Calculated properties

crystal  case  functional  result
zinc-blende cadmium sulphide  Pt interstitial (Pt_i)  HSE06 hybrid DFT  shortest Pt–S bond length, q = +2 2.46 Å; shortest Pt–S bond length, q = +1 2.23 Å; shortest Pt–S bond length, q = 0 2.28 Å
cubic zinc sulphide  Pt at the Zn position (PtZn)  r2SCAN meta-GGA  shortest Pt–S bond length, q = 0 2.35 Å; distance of the Pt atom from the lattice site, charge 0 0.29 Å; shortest Pt–S bond length, q = -1 2.30 Å; distance of the Pt atom from the lattice site, charge -1 0.71 Å; shortest Pt–S bond length, q = -2 2.25 Å; distance of the Pt atom from the lattice site, charge -2 1.11 Å